| compound | space group | functional | result |
|---|---|---|---|
| Ba2PtIrN2 | Pmmm | r²SCAN | density 9.17 g/cm³; energy above competing phases -8 meV/atom; cohesive energy 5.13 eV/atom; states at Fermi level 0.29 per eV per atom |
| Pb$_{3}$SnTe$_{4}$ | R$\bar{3}$m | r2SCAN+rVV10 | density 7.72 g/cm³; energy above competing phases 3 meV/atom; cohesive energy 3.28 eV/atom |
| NiHfS$_{2}$Br$_{2}$ | R$\bar{3}$m | r2SCAN+rVV10, averaged at 300 K | mean hole mass 1.69 mₑ |
| tetragonal LiYO2 | I41/amd | r²SCAN | electronic permittivity 3.53; lowest optical vibration -57 cm⁻¹; highest vibration at Γ, with the longitudinal shift 696 cm⁻¹ |